Simulation summary

Within r2SCAN+rVV10, the etch step (*Si)(*SiF)SiF2 + F(g) → (*Si)SiF3 + *SiF• (F• breaking the Si-Si chain bond; once the site has reacted with 1 F2) on Si(110) with a monolayer of F (one on each outermost Si atom) (1.25 nm² cell) (remark: its k-points omit Γ, so the gap may be too wide) is found to have a calculated E_g of the thin slab before reaction, surface states included of 2.02 eV and a calculated HOMO–LUMO gap of the thin slab after the step (including surface states, any gaseous product removed) of 0.96 eV.
Within HSE06-D3(BJ)//r2SCAN+rVV10, the reaction O-H* + O-SnMe3* → (O)2SnMe2* + CH4 (later ligand exchange; following O-H* + SnMe4 → O-SnMe3* + CH4; the grafted Sn is bonded to one O of the surface) on SiO2 (amorphous, OH coverage 4.1 nm⁻²) (1.45 nm² cell) (remark: may be largely strain; one patch of a glass that a learned potential made) is found to have a calculated post-reaction bandgap of the thin slab with surface states included and any volatile product desorbed of 6.69 eV, a vacuum-referenced highest occupied level of the reacted slab once any volatile product has desorbed of -8.05 eV and a post-reaction slab LUMO (vs. vacuum, any volatile product removed) of -1.36 eV.
Within HSE06-D3(BJ)//r2SCAN+rVV10, the etch step (*N)3SiF + H(g) → (*N)2SiF• + *NH (H• breaking the Si-N back bond, from the N side) on F/NH-terminated a-Si3N4 (4.3 F/nm², 4.3 NH/nm²) (at a site with one Si that starts bonded to F at 1.58, N at 1.73, N at 1.77 and N at 1.80 Å, whose 1.73 Å bond breaks, 1.16 nm² cell) (remark: one patch of a glass that a learned potential made; one site of one small amorphous model; the saddle covers only a later part of the step; the surface is metastable, as it has a lower form) is found to have a calculated HOMO–LUMO gap of the thin slab at the transition state, including surface states of 1.65 eV.